We ran HSE06 hybrid DFT on C17H19ClN2O (space group P-1) and found that its theoretical smallest direct band-gap energy Eg,dir is 2.53 eV and its theoretical band-gap energy (incl. SOC) is 2.53 eV. We ran r2SCAN+rVV10 shifted to the HSE06 gap on CuAs4S3Cl (space group Pbcm, No. 57) and found that its theoretical onset energy in excess of the band gap Eg is 0.32 eV, its direct optical absorption onset E_onset at 10 μm⁻¹ is 3.00 eV, its absorption coefficient at 589 nm from direct transitions is 0.00 per μm and its maximum theoretical PV efficiency for a 0.5-micrometer-thick absorber (direct absorption only) is 8.6 %.